Calculated properties

Task: estimate the PBE result for rhombohedral CuHfInO6Ti (No. 146) (remark: doubtful).
Answer: direction-averaged hole mass mh (harmonic mean) 3.917 m_0